Simulation summary

* hexagonal WMoSe2S2 (#187): HSE complexity factor of the holes in HSE06 1.8, density-of-states mass of the holes in HSE06 0.91 mₑ, hole mass in HSE06, in the lightest direction 0.46 mₑ, hole mass in HSE06, in the heaviest direction 1.75 mₑ, least vertical distance from the holes' band to the next, near its edge, in HSE06 0.62 eV, assured complexity factor of the holes in HSE06 1.1